Compound  Symmetry  System  Functional  Result
monoclinic O4PbZr  P2/c, No. 13  temperature: 900, bands: hse06, carriers: electrons, doping: 19  derived from AMSET without the carriers' screening of phonons (r2SCAN's bands fitted to HSE06's, with spin-orbit coupling), and from the phonons' Boltzmann equation (r2SCAN)  n-type zT_max at 900 K with κ_lat extrapolated from 300 K 0.1468
tetragonal thallic arsenate  I4_1/a, No. 88  -  r2SCAN+rVV10  net magnetic moment μ 0.00 μ_B/atom
orthorhombic BeMgSe2  Pna2_1, No. 33  carriers: electrons  PBEsol, with the gap widened to HSE06's  optical dielectric constant ε_∞ with the gap opened to match HSE06 4.8; static permittivity ε_s (HSE06-corrected band gap) 7.5
cubic Fe3Pd  Fm-3m, No. 225  -  DFT-PBEsol  mean spin polarisation of the phonon-limited current 95 %; max. current spin polarization P_max over all directions (e–ph scattering only) 95 %; unsigned mean current spin polarisation with phonon scattering alone 95 %; ρ_el-ph (T = 300 K, lowest-resistivity direction) 4.18 μΩ cm